Computed values

PdCoO2(01-12) on top of Cu2HgSiSe4(010)
functional: r2SCAN+rVV10 with HSE06 band edges
remark: this method failed a lab check: a barrier's change between two metals on one substrate
n-type SBH: 0.24 eV
p-type SBH: 0.80 eV

Ir(001) on GeO2(0001) (quartz structure)
functional: r2SCAN+rVV10 with HSE06 band edges
n-type SBH: 1.07 eV

Ag(001) on HfO2(111) (baddeleyite structure)
functional: r2SCAN+rVV10 with HSE06 band edges
n-type SBH: 1.63 eV

LuSi contact on SiGe(110)
functional: r2SCAN with HSE06 band edges
n-type SBH: 0.69 eV
p-type SBH: 0.34 eV

MoSi2 contact on Si(001), with N segregated at the interface
functional: r2SCAN with HSE06 band edges
remark: this method failed its lab check
n-type SBH: 0.63 eV
p-type SBH: 0.49 eV

TaNi2Ga on AlGaN2(0001)
functional: r2SCAN with HSE06 band edges
remark: this method failed its lab check
n-type SBH: 1.33 eV
p-type SBH: 2.85 eV

CoSi2 on Si(110), with segregated Al
functional: r2SCAN with HSE06 band edges
remark: this method failed its lab check
n-type SBH: 0.52 eV
p-type SBH: 0.60 eV

Pd2Si(10-10) on top of Cu2HgSiSe4(110)
functional: r2SCAN+rVV10 with HSE06 band edges
remark: this method failed a lab check: a barrier's change between two metals on one substrate
n-type SBH: 0.42 eV
p-type SBH: 0.62 eV

TiB(101) on top of hexagonal ZnS(10-10) [4H polytype]
functional: r2SCAN+rVV10 with HSE06 band edges
remark: this method failed a lab check: a barrier's change between two metals on one substrate
n-type SBH: 1.19 eV
p-type SBH: 2.25 eV

LaMg3(100) on top of Y2MoO6(100)
functional: r2SCAN+rVV10 with HSE06 band edges
remark: this method failed a lab check: a barrier's change between two metals on one substrate
n-type SBH: 0.34 eV
p-type SBH: 2.99 eV

RuAl(110) on ZrSiO4(100) (zircon structure)
functional: r2SCAN+rVV10 with HSE06 band edges
n-type SBH: 1.98 eV

Fm-3m TbAs(100) on P4/nmm ThOS(001)
functional: r2SCAN+rVV10 with HSE06 band edges
remark: this method failed a lab check: a barrier's change between two metals on one substrate; 4f levels left out
n-type SBH: 0.04 eV
p-type SBH: 1.81 eV

Cr3Si contact on BAs(110)
functional: r2SCAN with HSE06 band edges
remark: this method failed a lab check: a barrier's change between two contacts on one III–V crystal; this method failed a lab check: a barrier's change between two nitrides or other such compounds on Si or Ge
n-type SBH: 1.15 eV
p-type SBH: 0.61 eV

monolayer SnS2 on Sb(0001)
functional: r2SCAN+rVV10 with HSE06 band edges
remark: this method failed a lab check: a barrier's change between two contacts, against spectra
n-type SBH: 0.212 eV
p-type SBH: 2.251 eV

Pt2Sn3 contact on CdS(0001)
functional: r2SCAN with HSE06 band edges
remark: this method failed its lab check
n-type SBH: -0.14 eV
p-type SBH: 2.30 eV

Zr2Si contact on Si(111)
functional: r2SCAN with HSE06 band edges
n-type SBH: 0.42 eV
p-type SBH: 0.70 eV